| formula | symmetry | system | method | remark | result |
|---|---|---|---|---|---|
| monoclinic RbPrSiSe4 | No. 4 | - | DFT-HSE06 | 4f levels left out | calculated least direct gap 3.06 eV |
| monoclinic K2NaSbSeS3 | No. 4 | - | r2SCAN+rVV10 | - | density 3.06 g/cm³; energy above competing phases 0 meV/atom; cohesive energy 3.24 eV/atom |
| tetragonal ZnSiS3 | No. 136 | - | DFT-r2SCAN | - | energy of formation -0.8 eV per atom |
| rhombohedral BiBO3 | No. 167 | - | BSE on r2SCAN | - | linear dichroism of the O K edge 1.56 Mb; depth of the O K edge's first peak under the conduction band by the Bethe-Salpeter equation 0.4 eV |
| IrTa3O9 | P63 | - | r2SCANh | - | electronic permittivity 5.80; lowest optical vibration at Γ 58 cm⁻¹; highest vibration at Γ, with the longitudinal shift 913 cm⁻¹ |
| cubic CoScTe (110) surface | No. 216 | no spin | DFT-PBEsol | - | ionization potential 3.6 eV |
| tetragonal Mg4BeS5 | No. 82 | temperature: 300 | Boltzmann equation in PET-MAD, on a structure that the potential relaxed and DFT didn't | - | mean lattice thermal conductivity at 300 K by the Boltzmann equation in a learned potential 24.11 W/(m K); lattice thermal conductivity in its best direction at 300 K by the Boltzmann equation in a learned potential 24.57 W/(m K); lattice thermal conductivity in its worst direction at 300 K by the Boltzmann equation in a learned potential 23.19 W/(m K); ratio of the best direction's lattice thermal conductivity to the worst's at 300 K by the Boltzmann equation in a learned potential 1.06; mean lattice thermal conductivity with one isotope of each element at 300 K by the Boltzmann equation in a learned potential 25.03 W/(m K); mean width of the phonons, as a share of their frequency, at 300 K by the Boltzmann equation in a learned potential 0.54 % |
| tetragonal Zn2AuInTe4 (102) surface | No. 82 | - | DFT-r2SCAN | may be polar | surface energy 0.3 J/m² |